We ran PBE0-D3(BJ)//ωB97X-D3(BJ) on the product complex of the gas-phase abstraction Ir(MeCp)(chd) + F → Ir(cyclo[C(CH2)CHCHCHCH])(chd) + HF (doublet; chd: 1,3-cyclohexadiene) (remark: not checked against measurements) and found that its ΔH(298 K) relative to separated reactants is -207.5 kJ mol⁻¹.
We ran r²SCAN-D4//ωB97X-D3(BJ) on the product complex of the gas-phase ligand exchange Co(acac)2 + AlH(CH3)2 → CoH(acac) + Al(acac)(CH3)2 (quartet; acac: acetylacetonate) (remark: not checked against measurements) and found that its ΔH(298 K) relative to separated reactants is -141.8 kJ mol⁻¹.
We ran r²SCAN-D4//ωB97X-D3(BJ) on the prereaction complex for gas-phase formation of Mo(OH)4 and HCl from Mo(OH)3Cl and H2O by protonolysis (triplet) (remark: not checked against measurements) and found that its ΔH(298 K) relative to separated reactants is -57.1 kJ mol⁻¹.
We ran ωB97M-V//ωB97X-D3(BJ) on the entrance-channel complex of the gas-phase PtCl2(CO)2 + GeH3 → PtCl(CO)2 + GeH3Cl abstraction (doublet) (remark: not checked against measurements; strong spin-orbit coupling is left out) and found that its ΔH(298 K) relative to separated reactants is -45.1 kJ mol⁻¹.